DFT results

formula	case	theory	remark	binding energy to a neighbouring Zr vacancy (positive if they attract) [eV]	barrier to hop into a neighbouring Zr vacancy [eV]
Mg_Zr substitutional defect in amorphous Ni50Zr50	mean value over the sites sampled	RPBE on r²SCAN geometries	not checked against measurements; a learned potential made the glass; only 2 sites gave a value; sites were chosen for an easy hop of the host's atom	0.01	0.20